crystal  case  theory  remark  electromechanical coupling kt² [%]
wurtzite GaN co-doped with Ca (16.7% of cation sites) and Hf (16.7% of cation sites)  stress-free, one quasi-random Ga32Ca8Hf8N48 cell  PBEsol  not checked against measurements  6.8
wurtzite Al0.67Sc0.33N co-doped with Zn (2.08% of cation sites) and Hf (2.08% of cation sites)  stress-free, one quasi-random Al30Sc16HfZnN48 cell  LDA  the same calculation in r2SCAN+rVV10 missed its lab check  28.0
wurtzite-phase ZnO with an uncompensated oxygen vacancy concentration of 2.08% of O sites  stress-free, Zn48O47 cell  LDA  not checked against measurements  7.0
wurtzite GaN co-doped with Be (4.17% of cation sites) and Ti (4.17% of cation sites)  stress-free, one quasi-random Ga44Be2Ti2N48 cell  r2SCAN+rVV10  not checked against measurements  1.5